otherwise clean silicon (001) surface with (2×1) terraces separated by rebonded SB steps, reaction CH3* + H* → CH4(g) (recombinative desorption) at the two atoms of the upper terrace's last dimer (Si-CH3 and Si-H), A = 4.73 nm² per surface cell / r²SCAN+rVV10 (remark: the steps were kept buckled, though a level form with spins is lower in some methods) / zero-point correction to the activation barrier: -0.09 eV
rutile GeO2, Os at the Ge position, spin magnetic moments of 3 and 2 μB in charge states +1 and 0, respectively / r2SCAN (remark: the spin is unsure; such barriers missed their lab check, and real ones can be far lower) / classical capture barrier from the configuration-coordinate curves (electron capture at charge +1): 0.30 eV / Marcus capture barrier (electron capture at charge +1): 0.29 eV / classical capture barrier from the configuration-coordinate curves (hole capture at charge 0): 0.04 eV / Marcus capture barrier (hole capture at charge 0): 0.03 eV
monoclinic ZrO2 in P2_1/c, Nb at the Zr position adjacent to N at the O position, charge -1, spin 1/2, on the O site with 4 Zr at a mean 2.21 Å, about C1 symmetry, nucleus: Nb with 6 O at 2.03 to 2.28 Å and 1 N at 2.04 Å, part of the defect and with the most spin / HSE06 (remark: transition-metal guests' couplings missed their lab check; the orbital term is left out, and may be large) / axial ⁹³Nb hyperfine coupling b (A∥ = a + 2b): -95.1 MHz
Ti2AlN in P63/mmc, Li on Al's site / optB86b-vdW on r²SCAN geometries (remark: not checked against measurements) / solution energy (against bulk Li and bulk Al): 1.56 eV
otherwise adsorbate-free GaSb(110) surface, reaction Ga(C2H5)2* → GaC2H5* + H* + C2H4(g) (β-hydride elimination; the group's β H atom goes to a surface Ga atom that is three or more bonds from its site) at two bonded surface atoms (Ga-H and Sb-Ga(C2H5)2), A = 1.58 nm² per surface cell / HSE06-D3(BJ)//r²SCAN+rVV10 (remark: not checked against measurements) / activation barrier: 1.52 eV / reverse barrier (from the adsorbed products): 0.53 eV / overall barrier (largest rise from any state to a later one, desorption included): 1.64 eV
Ge(110), with one H on each top Ge atom, etch step (*Ge)(*GeH)2Ge• + PF5(g) → (*Ge)(*GeH)2GeF + PF4(g) (the dangling bond taking F from PF5), 1.36 nm² cell / r²SCAN+rVV10 (remark: its k-points omit Γ, so the gap may be too wide) / lowest unoccupied level of the slab (after the step, with any gaseous product gone, relative to vacuum): -3.05 eV
gaseous AlMe2(OSiMe3), name: dimethyl(trimethylsiloxo)aluminium / CCSD(T)//ωB97X-D3(BJ) (remark: not checked against measurements; the ion is at best metastable) / adiabatic electron affinity: 0.07 eV / anion vertical detachment energy: 0.94 eV
reaction HCOOH* → HCO* + OH* on Ru(0001) precovered with 1.3 dmpd per nm², 1.59 nm² cell, dmpd: 2,4-dimethylpentadienyl / harmonic transition-state theory on optB88-vdW//rev-vdW-DF2 (remark: the same calculation in rev-vdW-DF2 missed its lab check on clean surfaces' barriers; an adsorbed state may be short-lived) / log10 of the backward rate constant in s⁻¹ (300 °C, per site at unit coverages): 5.4
non-crystalline SiC hydrogenated to 42 at.% H (cell formula Si40C44H60), reaction Si-CH3 + HBr → Si-Br + CH4 of one molecule with one Si-CH3 bond, at one 1.87 Å bond picked for a low transition state, with the attacked Si bonded to 1 H and 3 C, and the leaving C to 3 H and 1 Si at angles of 107°, 112° and 114° to the bond, before the molecule comes / r²SCAN+rVV10 (remark: the glass is a bond-switching model) / Bader charge of the attacked Si: 2.70 e / Bader charge of the leaving C: -0.74 e
hafnon (HfSiO4), O vacancy adjacent to La at the Hf position, charge 0, spin 1/2, about Cs symmetry, nucleus: Hf with 7 O at 2.04 to 2.25 Å, 3.16 Å from the atom with the most spin / r²SCAN on HSE06 geometries (remark: this charge is never the stable one) / net spin on the atom (in its Voronoi cell): 0.039 electrons
GaN, Mn at the Ga position adjacent to In at the Ga position, net charge -1, electron spin 5/2, roughly Cs local symmetry / r²SCAN on HSE06 geometries / net spin on all the Ga atoms: 0.13 electrons / net spin on all the In atoms: 0.01 electrons / net spin on all the Mn atoms: 4.47 electrons / net spin on all the N atoms: 0.40 electrons
one Zr atom on free-standing monolayer 1T-PtS2 with two S vacancies, one in each face and as close as they can be / rev-vdW-DF2 on r²SCAN+rVV10 geometries (remark: the same calculation in r2SCAN+rVV10 missed its lab check; may not be converged; the empty opening is metastable) / energy relative to the free atom (at the transition state for passing through): -7.25 eV / energy relative to an adatom on the pristine sheet (at the transition state for passing through): -1.53 eV